GGA-PBEsol gives a thin (11$\bar{2}$0)-oriented layer of KO$_{3}$Br (about 12 Å thick, with Se for the outermost O) a theoretical smallest direct gap of 2.346 eV. RPBE predicts that a (11$\bar{2}$0) slab of wurtzite GaAs in P6$_{3}$mc (4.1 Å film) has a theoretical smallest direct gap of 1.937 eV. Measurements on bulk GaAs (sphalerite, F-43m) find a band gap of 1.43 eV (at Γ). r²SCAN predicts that a (11$\bar{2}$0) slab of AlYO$_{3}$ in R$\bar{3}$c (10.5 Å film) has a theoretical smallest direct gap of 4.744 eV. PBE0@PBE predicts that a (001) slab of gamma-SnF$_{2}$ in P4$_{1}$2$_{1}$2 (8.2 Å film) has a theoretical smallest direct gap of 5.930 eV. GGA-PBE gives a (010) slab of ordered Zr$_{0.5}$Ti$_{0.5}$S$_{2}$ in P2$_{1}$/m (3.7 Å film) a theoretical smallest direct gap of 1.553 eV. r2SCAN+rVV10 gives a (010) slab of ordered ZnS$_{0.75}$Se$_{0.25}$ in Cm (9.8 Å film) a theoretical smallest direct gap of 2.635 eV. LDA predicts that ScGe$_{2}$SbS$_{5}$ in P3m1 has a theoretical smallest direct gap of 0.817 eV. rev-vdW-DF2 gives a 2D sheet of brucite-type CdH$_{2}$O$_{2}$ (1 layer) a theoretical smallest direct gap of 2.125 eV.